DFT results

diamond (C), point defect I_C, q = +1, defect density 1×10²⁰ cm⁻³, without phonon-carrier scattering by HSE06 (partly with r2SCAN force constants) + T-matrix and Boltzmann transport (remark: the same calculation in r2SCAN missed its lab check on dopants that give free carriers; from a small supercell, whose images affect the defect strongly; the force constants are rough) → average phonon-defect scattering rate at 4 THz 18 ns⁻¹, average phonon-defect scattering rate at 6 THz 1100 ns⁻¹, average phonon-defect scattering rate at 8 THz 230 ns⁻¹, average phonon-defect scattering rate at 12 THz 130 ns⁻¹, average phonon-defect scattering rate at 16 THz 160 ns⁻¹, average phonon-defect scattering rate at 24 THz 160 ns⁻¹
one additional F atom incorporated in an amorphous Ti42Si8N50 matrix, energetically most favourable site in one cell, with titanium neighbours 2.10, 2.17, 2.17 and 2.46 Å away, ZPVE omitted by r²SCAN (remark: not checked against measurements; a most stable site has a host atom moved to another place, and a lower one may have been missed; a learned potential made the glass) → lowest site solution energy per atom referenced to gaseous F2 -4.38 eV
scission of surface-bound CHCHC(CHC)CHC into surface-bound CCHCCHC and C2H2 on Ni(111) by harmonic transition-state theory on RPBE//rev-vdW-DF2 → decadic logarithm of the forward rate coefficient in s⁻¹ at 200 °C 4.0, decadic logarithm of the forward rate coefficient in s⁻¹ at 300 °C 5.6, decadic logarithm of the forward rate coefficient in s⁻¹ at 400 °C 6.7, log10 of the reverse rate constant in s⁻¹ at 300 °C, per site at unit coverages 3.6
carbon dangling bond (C on a top-layer Si site, with three C neighbors) near the interface between SiO2 and the polar faces of 4H-SiC (model 4), 0.9 Å into the 4H-SiC from interface 1, the Si face, (0001), of 4H-SiC against SiO2, total charge 0, reaction: C-H + H2O → C-OH + H2 by r²SCAN (remark: one path at one site in one model; the products have a lower arrangement; only H's modes are counted; not checked against measurements) → ZPE correction to the forward barrier (H) -0.185 eV, forward-barrier shift from zero-point motion with deuterium -0.131 eV, ZPVE correction to the reverse reaction barrier with H -0.032 eV, ZPVE correction to the reverse reaction barrier with D -0.023 eV, ZPE correction to the reaction energy (H) -0.153 eV, reaction-energy shift from zero-point motion for ²H -0.108 eV
perovskite SrTiO3/BaTiO3 (111) superlattice, R3m symmetry, 1/3 cation layers per period, zero-stress geometry, a ≤ b ≤ c in pseudocubic notation, single-domain state at constant strain and 0 K by LDA (remark: the same calculation in r2SCAN+rVV10 missed its lab check; seems to include a switch that may be irreversible; the cell is polar, so this may be a frozen ferroelectric's response; omits the quantum motion that keeps real SrTiO3 non-polar) → relative permittivity perpendicular to the layers, evaluated between ±1 MV/cm 347, polarization induced by 1 MV/cm (normal to the layers, in the stiffer sense) 5.99 μC/cm², energy density stored at 1 MV/cm (normal to the layers, in the stiffer sense) 2.82 J/cm³, polarization induced by 1 MV/cm (normal to the layers, in the softer sense) 55.25 μC/cm², energy density stored at 1 MV/cm (normal to the layers, in the softer sense) 2.88 J/cm³
the gas-phase reaction ScCp2Cl → ScCp2 + Cl by a collision-limit estimate on ωB97M(2)//PBE0-D3(BJ) with Lindemann falloff (remark: not checked against measurements) → upper-limit log10 k (k in s⁻¹) at 300 °C with 100 Pa of N2 as bath gas -27.6
Ge–N bond cleavage in Ge(OH)3-NH2 (a cluster model of an oxidized germanium nitride surface) by HCl in aqueous solution, 3 additional explicit water molecules, 1 M preassociated etchant, associative pathway by ωB97M-V/SMD//B3LYP-D4 (remark: this method missed its lab check) → electronic energy of the reactant complex relative to the isolated reactants -91.9 kJ mol⁻¹, electronic energy change from the separated reactants to the first transition state (forming the Ge-Cl bond) -86.6 kJ mol⁻¹, electronic energy of the adduct intermediate relative to the separated reactants -103.4 kJ mol⁻¹, second-step (Ge–N bond scission) transition-state electronic energy relative to the reactants at infinite separation -55.9 kJ mol⁻¹, electronic energy of the post-reaction complex with respect to the separated reactants -109.3 kJ mol⁻¹
rutile TiO2, point defect Ir_Ti by DD-RSH-CAM → ZPL energy for hole capture by the -1 charge state 2.19 eV, Franck-Condon shift d_FC for capture of a hole by a center of charge -1 0.72 eV, average phonon energy for hole capture in charge state -1 87 meV, lower-bound estimate of the Huang–Rhys parameter S for hole trapping in charge state -1 8.3, classical hole capture barrier (q = -1) 0.76 eV, PL peak position for radiative hole capture by the -1 charge state 1.47 eV